formula, space group, system, method, atomic volume [Å^3/atom]
SnGe, C2/m, ε_biax = +0.75% in the (001) plane, PET-OMAD-S (machine-learned potential), 22.7